Simulation summary

crystal, space group, case, method, remark, result
Sc3Ru4Sn, R3, (10-11) surface plane, r2SCAN, -, surface energy 1.33 J/m²
SnPo, R3m, -, r2SCAN+rVV10, -, volume 34.3 Å³ per atom
GeNbCl6F2, C2/m, -, G0W0 with the Bethe-Salpeter equation (from r2SCAN), -, calculated optical gap by G0W0 and the Bethe-Salpeter equation 1.99 eV; energy of the lowest direct exciton by G0W0 and the Bethe-Salpeter equation 2.06 eV; binding energy of the lowest singlet exciton on G0W0's levels 2.22 eV
CsBaSb, P-62m, -, r2SCAN, -, lattice thermal conductivity in its best direction at 300 K by the Boltzmann equation in r2SCAN 0.67 W/(m K)
SbB3N3, P-3, (0001) surface plane, r2SCAN+rVV10, -, surface energy 0.19 J/m²
SnSbP, Pbam, -, HSE06+D3, relaxed again to a volume 9% smaller than its try's, "strongest infrared line in HSE06 308 cm⁻¹; strength of the strongest infrared line in HSE06 332 km/mol per formula unit; strength per volume of all the infrared lines in HSE06 9.51 km/mol per Å³; share of the strongest infrared line in the strength of all, in HSE06 46 %; highest vibration at Γ, without the longitudinal shift, in HSE06 333 cm⁻¹"
ScZr5Ni3, Fmmm, start: r²SCAN, G0W0@r2SCAN, -, lifetime of electrons at 2 eV by G0W0 3.7 fs; inelastic mean free path of electrons at 2 eV by G0W0 0.9 nm; lifetime of holes at 2 eV by G0W0 5.0 fs; inelastic mean free path of holes at 2 eV by G0W0 0.8 nm; inelastic mean free path of electrons at 5 eV by G0W0 0.2 nm
Ba3Sr2In2Se6, R-3m, -, HSE06, -, calculated least direct gap 1.81 eV